DFT results

Within DFT (LDA), B2 ScMg is found to have a bulk modulus of 56 GPa.

Within DFT-PBEsol, fcc calcium metal (Fm-3m) (+2% equibiaxial strain in (111), other strain components zero) is found to have a ⟨dNN⟩ of 3.884 Å, a shortest bond length from Ca to its first coordination sphere of 3.884 Å and a largest Ca–ligand distance in the first coordination shell of 3.935 Å.

Al (Fm-3m) was studied in DFT-PBEsol, where its near-Fermi-level density of states (DOS, window half-width ≈ 0.4 eV) equals 0.408 states/eV per atom, its elastic modulus C11 equals 112.9 GPa, its elastic modulus C12 equals 65.89 GPa and its elastic modulus C44 equals 34.82 GPa. Experimentally, it has a C11 of 107 GPa (single crystal, 300 K), a C12 of 60.41 GPa (single crystal, 298 K) and a C44 of 28.5 GPa (fcc).

C15 CaIr2 was studied in vdW-DF2, where its atomic volume equals 19.6 A^3/atom.

rhombohedral intermetallic W4Nb (R-3m) was studied in PET-OMAD-S (machine-learned potential), where its atomic volume equals 16.0 A^3/atom.

tetragonal intermetallic TaW2 (I4/mmm) was studied in DFT (LDA), where its elastic modulus C13 equals 197.2 GPa, its elastic modulus C33 equals 479.2 GPa, its elastic modulus C44 equals 126.4 GPa, its isotropic Poisson ratio (VRH) equals 0.302, its aggregate compressional wave velocity VP equals 4.984 km s⁻¹ and its transverse sound velocity vt of the polycrystalline aggregate equals 2.652 km s⁻¹.

Within DFT-r2SCAN, NbMo (Cmme) is found to have an isotropic Poisson ratio (VRH) of 0.344, an aggregate compressional wave velocity VP of 5.848 km s⁻¹, a transverse sound velocity vt of the polycrystalline aggregate of 2.853 km s⁻¹ and an elastic Debye temperature θD of 373.2 K. In experiments on Nb0.5Mo0.5 (alloy, bcc, Im-3m), the Debye temperature is 380 K (calorimetric).

alpha-caesium chloride (Pm-3m) was studied in PET-OMAD-S (machine-learned potential), where its aggregate compressional wave velocity VP equals 2.774 km s⁻¹, its transverse sound velocity vt of the polycrystalline aggregate equals 1.589 km s⁻¹ and its elastic Debye temperature θD equals 163.0 K. When CsCl (Pm-3m) is measured, the longitudinal speed of sound is 2.82 km/s (CsCl type, 286 K, Hill average from single-crystal constants, ultrasonic pulse), the transverse speed of sound is 1.576 km/s (CsCl type, 293 K, Hill average from single-crystal constants, ultrasonic pulse) and the Debye temperature is 160.5 K (CsCl type, 298 K, from elastic constants, Hill average from single-crystal constants).